Computed values

β-Si3N4(10-10) terminated with 4.5 NH2 and 4.5 NH per nm², at an adsorbed HF coverage of 4.5 per nm², 1.32 nm^2 surface supercell by r2SCAN+rVV10 (remark: from a provisional projection) → mean F-Si ICOHP (added F bonded to 1 Si) -8.51 eV, mean F-Si bond order ICOBI (added F bonded to 1 Si) 0.62